Simulation summary

Formula; Symmetry; Theory; Formation energy [eV/atom]
red bronze KMo3O9; -; r2SCAN+rVV10; -2.19
Hf8B3Te6; R-3m; r2SCAN+rVV10; -0.81
Na2CuP; Cmcm; hybrid DFT (HSE06); -0.44
Zr2Os2Si; C2/c; DFT (PBE); -0.48
CuAlSnSe4; P222; HSEsol; -0.62
Cs2NaBi; Fm-3m; r2SCAN+rVV10; -0.28
NaCa2Fe2O5; P-1; r2SCAN+U; -2.28
LaAgOSe; P4/nmm; DFT (r2SCAN); -2.22